According to r²SCAN+U, SrLaNiTaO6 (Pc) has a magnetization M of 0.00 Bohr magnetons per atom.
At the r²SCAN level, ordered ScHf₀.₅Ti₀.₅Ir₂ (#25) shows a volume of 17.0 Å^3/atom.
At the HSE06 level, HgMoO₄ (#15) shows a calculated minimum direct band gap of 3.80 eV and a calculated Eg^SOC of 3.48 eV.
According to a fit to the RPA's screening (on r²SCAN's bands), Ca₁₁Al₁₄O₃₂ (#5) has a range-separation parameter μ of 1.31 Å⁻¹.
According to r²SCAN, Ra₃Cl (#182) has a density of 5.08 g cm⁻³, a decomposition energy ΔEd (compound minus competing phases) of 65 meV per atom, a cohesive energy per atom of 2.43 eV atom⁻¹ and a D(EF) of 0.35 per eV per atom.
According to r²SCAN, LiY₂AgTe₄ (#81) has an electronic dielectric permittivity εel (r2SCAN meta-GGA) of 8.56.
According to r²SCAN, Zn3BN3 (P63/mmc) has a volume of 11.6 Å^3/atom.
At the r²SCAN+rVV10 level, TlLaTiO4 (P4/nmm) shows a density of 7.26 g cm⁻³, a decomposition energy ΔEd (compound minus competing phases) of 27 meV per atom and a cohesive energy per atom of 6.28 eV atom⁻¹.
According to r²SCAN+rVV10, Cs₂Ag₇Cd₈ (#147) has a density of 6.67 g cm⁻³, a cohesive energy per atom of 2.06 eV atom⁻¹ and a D(EF) of 0.362 per eV per atom.
According to r²SCAN, eta carbide (Fe₂C) has a G of 107 GPa and a Young's modulus of 279 GPa.
According to HSE06, GeAs2O7 (P-1) has a calculated VBM–CBM gap of 4.71 eV.
According to derived from HSE06, and from the study of doping limits (r²SCAN, against HSE06's band edges), ordered Hg₀.₂₅Zn₀.₇₅O (#31) has a Fermi energy range ΔEF between the two doping limits of 2.29 eV.